InGa2Al3P6 [Pmm2], on the lattice of InGa2Al3As6 / HSE06 / calculated energy band gap: 2.0 eV
iron aluminum silicide (Fe2AlSi) [P4/mmm] / PBEsol / calculated energy band gap: 0.0 eV
barium strontium silicide (BaSrSi) [F-43m] / PBEsol / Voigt–Reuss–Hill shear modulus: 12.92 GPa / Young's modulus (Voigt–Reuss–Hill average): 33.14 GPa / stiffness matrix element C11: 52.58 GPa / stiffness matrix element C12: 11.82 GPa / stiffness matrix element C44: 9.44 GPa / polycrystalline Poisson's ratio ν (Hill average): 0.283
PdAuAgIn [Pmmm] / BLYP (remark: doubtful: it relaxed to a cell whose proportions differ from the given one's by over 8%) / ΔH_f: -0.2 eV per atom
BiMnO6Sb [P312] / r²SCAN / density: 7.022 g/cc / average nearest-neighbor distance ⟨d_NN⟩: 2.041 Å / a-axis lattice constant: 5.351 Å / c-axis length: 4.594 Å / mean Sb–neighbor distance (6 nearest neighbors): 2.005 Å / mean Bi–neighbor distance (6 nearest neighbors): 2.114 Å
Cu-Ni-Zn compound CuNiZn2 [P4/mmm] / r²SCAN / frequency of the lowest Γ-point optical mode (negative values denote imaginary frequencies): 135.1 1/cm / phonon-limited basal-plane resistivity at 300 K: 6.021 micro-ohm cm / 300 K lattice-scattering resistivity along c: 5.374 micro-ohm cm / electron-phonon interaction constant lambda: 0.250 / 300 K electron mean free path: 13.28 nm
rhombohedral FeLaO3 / BEEF-vdW / magnetic moment per atom: 0.7 Bohr magnetons per atom [measured: FeLaO3 (orthorhombic perovskite, Pnma): saturation moment per atom 0.0088 μB (single crystal, in a saturating field, weak ferromagnetic moment of canted antiferromagnet)]
ordered Sn0.375Si0.625 [R3m] / MACE-MPA-0 (machine-learned potential) / frequency of the lowest Γ-point optical mode (negative values denote imaginary frequencies): 49.17 1/cm
HfSnSe2Te2 [C2/m], -1% biaxial strain in the (100) plane / mBEEF / calculated energy band gap: 0.0 eV
RuGa2Al6 [P-62m] / TM / average DOS within approximately ±0.2 eV of the Fermi level: 0.272 states/eV per atom
Pd6GeSi2 [P-6] / PBEsol (remark: without LO-TO splitting) / ω_max(Γ): 370 1/cm
titanium silicide (Ti2Si) [P-62m] / LDA / average DOS within approximately ±0.2 eV of the Fermi level: 0.605 states/eV per atom
HgMg4STe4 [R3m] / MN15-L / calculated energy band gap: 1.1 eV
GePt4Si3Ti4 [P-43m] / r²SCAN / atomic volume: 17 A^3/atom
spinel O4Rh2Zn / DD-RSH-CAM / calculated energy band gap: 3.9 eV [measured: band gap 2.1 eV (normal spinel, approximate; ligand-field gap)]
V-Cu-Ga compound V2CuGa [P4/mmm] / r²SCAN / room-temperature resistivity: 17 micro-ohm cm
scandium bismuth aluminum oxide (ScBiAl2O6) [R3] / PET-OMAD-S (machine-learned potential) / Voigt–Reuss–Hill shear modulus: 93.14 GPa / Young's modulus (Voigt–Reuss–Hill average): 235.8 GPa / largest normal-mode wavenumber at the simulation cell's Brillouin-zone center: 710.8 1/cm / formation energy referenced to the R3c phases of BiAlO3 and ScAlO3: 35.65 meV/atom / polycrystalline Poisson's ratio ν (Hill average): 0.266 / aggregate compressional wave velocity V_P: 6.723 km/s
TaFePtPd [I-4m2], +2% biaxial strain in the (001) plane, other dimensions held / PBEsol / average DOS within approximately ±0.2 eV of the Fermi level: 1.136 states/eV per atom / average v_F: 2.407 10⁵ m/s / spin polarisation near the Fermi level: -68.62 % / largest atomic spin magnetic moment: 2.130 μ_B / strain energy: 18.24 meV/atom / average in-plane stress (tensile positive): 9.660 GPa
Mg-Pd-Ga-Al compound Mg4Pd2GaAl [P-6m2] / optB86b-vdW / atomic volume: 18 A^3/atom
ordered Sr0.8Ba0.2S [I4/mmm] / r²SCAN / m_e*: 0.45 m_e
NaRb4NBr2 [R-3m] / r²SCAN / atomic volume: 35 A^3/atom
calcium magnesium telluride (CaMg3Te4) [P-43m] / PBEsol / polycrystalline transverse sound velocity: 1.409 km/s / Θ_D (elastic): 144.2 K
SrCuBiF [P4/nmm] / r²SCAN (remark: without LO-TO splitting) / ω_max(Γ): 299 1/cm
ordered HgSe0.8Te0.2 [R3m], -1.2% [0001] uniaxial strain / Stillinger-Weber (force field) (remark: without LO-TO splitting) / ω_max(Γ): 214 1/cm
O2SSc2 [P-3m1] / PBEsol (remark: without LO-TO splitting) / ω_max(Γ): 503 1/cm
ordered MgSe0.75Te0.25 [Cm], +1% [010] uniaxial strain / r²SCAN / frequency of the lowest Γ-point optical mode (negative values denote imaginary frequencies): 51.80 1/cm / average high-frequency dielectric constant: 4.461 / direction-averaged n(0): 2.112
molybdenum tungsten selenide (Mo2WSe6) [Cm], at 1.5 GPa / HSE06+D3 / atomic volume: 19 A^3/atom
Ta-V-Ni compound TaVNi6 [Cmmm], +2% [100] uniaxial strain / r²SCAN / frequency of the lowest Γ-point optical mode (negative values denote imaginary frequencies): 111.1 1/cm
Cu2HgSnSe3Te [Cm], -1.5% biaxial strain in the (010) plane / r2SCAN+D3(BJ)-ATM / average DOS within approximately ±0.2 eV of the Fermi level: 0.064 states/eV per atom / strain energy: 3.533 meV/atom / average in-plane stress (tensile positive): -1.461 GPa
Al4As2PSb [P-42m], +2.4% [110] uniaxial strain / r²SCAN / a-axis lattice constant: 5.821 Å / c-axis length: 5.683 Å / density: 3.541 g/cc / average nearest-neighbor distance ⟨d_NN⟩: 2.460 Å / minimum first-shell coordination distance d_min of Al: 2.418 Å / longest Al bond length in the first coordination shell: 2.616 Å
MgS2Se4Zn5 [Cm], uniaxially strained by -1.5% along [001], zero transverse strain / PBEsol / calculated energy band gap: 1.6 eV
Mg4O8SiTi [F-43m] / PET-OMAD-S (machine-learned potential) / Voigt–Reuss–Hill shear modulus: 96.34 GPa / Young's modulus (Voigt–Reuss–Hill average): 242.1 GPa / largest normal-mode wavenumber at the simulation cell's Brillouin-zone center: 808.0 1/cm / formation energy referenced to the Fd-3m phases of Mg2SiO4 and Mg2TiO4: 10.85 meV/atom / polycrystalline Poisson's ratio ν (Hill average): 0.257 / aggregate compressional wave velocity V_P: 9.079 km/s